DFT results

formula  space group  system  method  remark  result  experiment
K2Ti2As2H  I4/mmm, #139  -  r2SCAN+rVV10  -  density 3.76 g/cm³; energy above competing phases 15 meV/atom; cohesive energy 3.62 eV/atom; states at Fermi level 0.31 per eV per atom  -
PbCdTeO6  P312, #149  -  an optimally tuned hybrid with spin-orbit coupling  -  calculated band gap 2.64 eV  -
Pt3Ru overlayer on Ru(0001) (250 °C, 100 Pa)  -  -  RPBE  -  lowest exchange energy with the second layer 0.90 eV; barrier of O + H 0.71 eV  -
YNb9  P4/nmm  (001) surface  PBE  -  surface energy 0.72 J/m2  -
AcRhGe  P4/nmm, #129  -  r2SCAN  -  volume 25.4 Å³/atom  -
NaY2GaSe4  C2/m, #12  -  r2SCAN+rVV10  -  volume 25.6 Å³/atom  -
LiGaSnO4  P4122, #91  -  G₀W₀@r2SCAN  -  calculated band gap by G0W0 5.54 eV  -
Li2Si2O5  Ccc2  -  r2SCAN+rVV10  -  energy of formation -2.86 eV/atom  formation enthalpy = -602.5 kcal/mol (298 K, crystalline, from the elements)
Th2Al  I4/mcm  (112) surface  PBE  -  surface energy 1.25 J/m2  -
CuAlGeTe4  I-4, #82  -  r2SCAN+rVV10  -  energy of formation -0.25 eV/atom  -
HfO2: monoclinic HfO2 with 1 N and 1 Si added, and 1 O removed, in charge state +2, structure f9b45b  -  -  Ours   (PBEsol)  -  energy from the start -0.18 eV  -
ZrAu2  I4/mmm, #139  -  r2SCAN+rVV10  -  density 14.50 g/cm³; energy above competing phases -36 meV/atom; cohesive energy 5.18 eV/atom; states at Fermi level 0.33 per eV per atom  -
1T-Sc2CCl2  P-3m1, #164  H_i defect  the study of a defect (r2SCAN+rVV10, against HSE06's band edges)  -  defect's formation energy in mid-gap, under the growth that favours it 0.28 eV; formation energy of interstitial H⁺ at the valence-band top -0.54 eV  -
Gd2Co2I  P-6m2, #187  -  r2SCAN  the magnetic order is undecided  net moment 0.00 μB/atom  -
Rh2Si  Pnma, #62  -  r2SCAN  -  density 9.86 g/cm³; energy above competing phases -33 meV/atom; cohesive energy 5.93 eV/atom; states at Fermi level 0.75 per eV per atom  density = 9.9 g/cm³ (α-Co2Si type)
Ga2O3:Mg ([Mg] = 10^15 cm⁻³, growth temperature 1000 °C, anion share 1)  -  -  Ours   (r2SCAN)  -  Fermi level at 300 K 0.382 eV; acceptor level 0.385 eV  -